- ordered AlP₀.₅As₀.₅ (R3m): PBE volume 22.2 Å³ per atom
- TaNbIr2 (P4/mmm), +1.6% biaxial strain in the (001) plane: PBEsol calculated band gap 0.00 eV
- Sc₂Ta₂Al₃ (P6/mmm), -0.5% (0001) biaxial strain: PET-OMat-S (machine-learned potential) volume 18.2 Å³ per atom
- SnSi₂ (Imm2), [010]–[001] shear strain: +3.38%: MACE-MPA-0 (machine-learned potential) energy relative to the unstrained cell 3.446 meV/atom, shear stress 1.302 GPa
- NbWSe4 (P-6m2), -1.2% biaxial strain in the (0001) plane: PBE+D3(BJ) lattice constant a 3.308 Å, lattice constant c 12.71 Å, density 8.173 g/cm³, mean distance to the nearest neighbour 2.556 Å, shortest distance from W to its first shell of neighbours 2.539 Å, longest distance from W to its first shell of neighbours 2.539 Å
- ordered MoS₀.₅Se₁.₅, atomically thin sheet, ε = +3% along the shortest lattice translation, zero transverse strain: LAK (remark: doubtful) ionization energy 5.50 eV
- Ba₄Fe₂O₇ (P2₁/c): PBE+U volume 16.9 Å³ per atom
- α-lithium aluminum oxide, (0001) biaxial strain, ε∥ = +2%, ε⊥ = 0: PBE+D3(BJ) lowest optical phonon at the zone centre (negative if imaginary) 237.0 cm⁻¹
- BaBF₄I (F4̄3m): revPBE volume 21.3 Å³ per atom
- LuCo₃B₂ (P6/mmm), at the lattice parameters of LuOs₃B₂: PBEsol mean distance to the nearest neighbour 2.314 Å, mean distance from the Co site to its 4 nearest neighbours 2.177 Å
- BaSr₂Nb₃O₉ (P4/mmm): SevenNet-0 (machine-learned potential) bulk modulus 170 GPa
- SnCdSe2, sheet: rSCAN hole mass (harmonic mean over directions) 0.652 m_e